Relaxed structures from a DFT study of the aqueous equilibrium [Ti(H2O)6]³⁺ + C2H4NO2⁻ ⇌ [Ti(C2H5NO2)(OH)(H2O)4]²⁺ + H2O; ligand, in any protonation state: glycinate

They can include metastable forms and fragments. Learned potentials proposed many of the starting structures.

A dissolved species (2 C, 14 H, 1 N, 7 O and 1 Ti atoms, charge +2, doublet), relaxed in B3LYP-D4 in a continuum of water:
25
pbc="F F F"
Ti -0.84 0.793 0.785
N 0.591 -2.319 -2.379
C 1.498 -1.145 -2.443
C 1.102 -0.059 -1.453
O 1.777 0.987 -1.448
O 0.103 -0.311 -0.699
H 0.587 -2.747 -1.442
H 0.883 -3.043 -3.051
H 2.52 -1.483 -2.225
H 1.472 -0.74 -3.463
O -2.361 1.218 -0.142
O 0.928 0.285 2.055
O -1.546 -1.048 1.596
O -1.459 1.811 2.576
O 0.371 2.422 0.237
H -3.277 1.356 0.139
H 1.063 2.08 -0.402
H -2.107 1.388 3.164
H -1.631 -1.186 2.553
H 1.075 -0.657 2.241
H -0.381 -2.063 -2.6
H -1.249 -1.892 1.217
H 0.812 2.971 0.905
H -1.719 2.744 2.513
H 1.788 0.636 1.768

A dissolved species (2 C, 12 H, 1 N, 6 O and 1 Ti atoms, charge +2, doublet), relaxed in B3LYP-D4 in a continuum of water:
22
pbc="F F F"
Ti -0.754 -1.336 -0.257
N 1.858 2.018 1.512
C 1.93 2.146 0.035
C 1.084 1.102 -0.675
O 0.435 0.292 0.076
O 1.074 1.109 -1.917
H 0.895 2.13 1.858
H 2.438 2.736 1.969
H 2.978 2.039 -0.274
H 1.583 3.149 -0.246
O -0.472 -0.952 -2.272
O -2.678 -1.882 -0.801
O 0.224 -2.811 0.118
O -1.65 -0.714 1.514
H -3.426 -2.016 -0.195
H -1.202 -0.182 2.192
H -1.184 -0.956 -2.932
H -0.004 -3.594 0.646
H -2.457 -1.086 1.906
H -2.959 -2.154 -1.69
H 0.097 -0.135 -2.397
H 2.191 1.098 1.833

A dissolved species (2 C, 12 H, 1 N, 6 O and 1 Ti atoms, charge +2, doublet), relaxed in B3LYP-D4 in a continuum of water:
22
pbc="F F F"
Ti -0.054 0.028 0.616
N 0.61 0.11 -1.494
C -0.536 -0.014 -2.412
C -1.832 0.268 -1.666
O -2.901 0.429 -2.236
O -1.699 0.293 -0.359
H 1.084 1.006 -1.638
H 1.307 -0.613 -1.685
H -0.456 0.654 -3.281
H -0.602 -1.047 -2.789
O 1.975 -0.24 1.086
O -0.115 -2.047 0.614
O 0.339 2.034 0.977
O -0.893 -0.04 2.518
H 2.454 -1.06 0.881
H 2.616 0.49 1.041
H 0.531 -2.616 0.163
H -0.527 -2.573 1.319
H 0.064 2.499 1.785
H 1.075 2.534 0.587
H -1.286 -0.828 2.928
H -1.156 0.733 3.044

A dissolved species (2 C, 14 H, 1 N, 7 O and 1 Ti atoms, charge +2, doublet), relaxed in B3LYP-D4 in a continuum of water:
25
pbc="F F F"
Ti 1.277 0.501 -0.199
N -2.296 -2.456 0.061
C -2.748 -1.267 -0.704
C -1.648 -0.227 -0.852
O -1.913 0.806 -1.493
O -0.529 -0.501 -0.297
H -1.502 -2.925 -0.398
H -3.056 -3.145 0.149
H -3.605 -0.821 -0.181
H -3.078 -1.597 -1.698
O 2.279 -0.409 -1.426
O 2.999 1.79 0.25
O 0.445 1.953 -1.473
O 0.425 1.796 1.375
O 1.73 -0.748 1.466
H -1.99 -2.205 1.011
H 3.166 -0.796 -1.445
H 2.958 2.296 1.078
H 3.876 1.373 0.236
H 0.537 2.903 -1.293
H -0.526 1.741 -1.59
H -0.349 2.335 1.146
H 0.229 1.393 2.237
H 1.069 -1.365 1.82
H 2.249 -0.426 2.221

A dissolved species with 12 outer waters (2 C, 38 H, 1 N, 19 O and 1 Ti atoms, charge +2, doublet), relaxed in B3LYP-D4 in a continuum of water:
61
pbc="F F F"
Ti 0.184 -0.358 -0.979
N -3.214 -3.163 -0.154
C -3.174 -3.094 -1.635
C -2.157 -2.057 -2.095
O -2.207 -1.617 -3.255
O -1.302 -1.727 -1.205
H -2.286 -3.418 0.254
H -3.907 -3.849 0.164
H -4.173 -2.84 -2.011
H -2.888 -4.078 -2.035
O 1.625 -1.444 -1.483
O 1.667 1.25 -0.579
O -0.336 0.36 -2.865
O -1.264 1.038 -0.181
O 0.229 -1.032 1.077
H -3.47 -2.222 0.227
H 2.528 -1.283 -1.147
H 1.532 1.71 0.282
H 2.562 0.829 -0.497
H -0.442 1.321 -3.139
H -1.054 -0.188 -3.261
H -1.5 1.918 -0.588
H -1.222 1.189 0.794
H -0.022 -1.986 1.179
H 1.089 -0.874 1.552
O -3.726 -0.436 0.37
H -3.945 -0.1 1.252
H -2.907 0.038 0.118
O 0.408 4.521 0.065
H 0.668 3.845 0.726
H 0.992 4.336 -0.703
O -0.529 2.913 -3.49
H -1.116 3.209 -2.759
H 0.362 3.205 -3.189
O 1.269 2.43 1.896
H 0.449 2.077 2.313
H 1.714 2.975 2.563
O 3.121 -1.062 4.772
H 3.897 -0.629 5.161
H 2.413 -0.921 5.421
O -1.791 3.482 -1.1
H -1.065 3.967 -0.618
H -2.625 3.909 -0.855
O 3.841 -0.296 -0.119
H 4.772 -0.03 -0.134
H 3.573 -0.344 0.83
O 2.503 -0.22 2.243
H 2.724 -0.479 3.171
H 2.224 0.717 2.273
O -0.982 1.039 2.52
H -1.708 1.012 3.161
H -0.701 0.115 2.363
O -0.609 -3.625 1.018
H -0.011 -3.91 0.276
H -0.465 -4.257 1.738
O 0.974 -4.075 -1.127
H 1.791 -4.577 -0.983
H 1.266 -3.14 -1.286
O 1.819 3.523 -2.155
H 2.711 3.736 -2.468
H 1.891 2.662 -1.681

A dissolved species with 12 outer waters (2 C, 38 H, 1 N, 19 O and 1 Ti atoms, charge +2, doublet), relaxed in B3LYP-D4 in a continuum of water:
61
pbc="F F F"
Ti 0.365 0.477 -0.945
N -2.703 -2.916 -0.716
C -3.418 -1.758 -1.298
C -2.47 -0.601 -1.566
O -2.947 0.457 -2.037
O -1.251 -0.791 -1.271
H -2.005 -3.305 -1.402
H -3.363 -3.664 -0.472
H -4.197 -1.422 -0.599
H -3.904 -2.064 -2.234
O 1.305 -0.027 -2.481
O 1.86 1.873 -0.371
O -0.774 2.034 -1.743
O -0.669 0.839 0.961
O 1.253 -1.104 0.251
H -2.185 -2.639 0.148
H 2.165 -0.483 -2.393
H 1.669 2.619 0.252
H 2.769 1.536 -0.173
H -0.876 2.87 -1.195
H -1.679 1.681 -1.941
H -1.491 1.396 0.99
H -0.123 1.11 1.745
H 0.554 -1.669 0.649
H 1.814 -0.797 1.02
O 0.932 1.58 3
H 1.683 0.949 2.843
H 0.661 1.469 3.924
O -1.094 4.122 -0.137
H -0.297 4.096 0.437
H -1.788 3.667 0.392
O 4.275 0.726 0.092
H 4.209 -0.062 -0.5
H 5.123 1.153 -0.101
O -0.154 -1.672 -4.111
H 0.406 -1.869 -4.876
H 0.384 -1.06 -3.546
O -0.924 -3.852 -2.656
H -0.125 -4.244 -2.273
H -0.602 -3.078 -3.186
O 1.195 3.77 1.423
H 1.122 3.12 2.163
H 1.83 4.444 1.707
O -2.858 2.417 1.146
H -3.646 2.186 0.586
H -3.193 2.549 2.045
O 3.53 -1.442 -1.399
H 2.798 -1.695 -0.802
H 4.023 -2.256 -1.583
O 2.809 -0.18 2.22
H 3.236 -0.849 2.808
H 3.512 0.183 1.636
O 3.983 -2.031 3.863
H 3.812 -2.947 3.592
H 3.656 -1.983 4.776
O -4.856 1.78 -0.573
H -5.532 1.175 -0.229
H -4.3 1.231 -1.173
O -1.134 -1.932 1.47
H -1.207 -2.169 2.407
H -1.167 -0.951 1.436
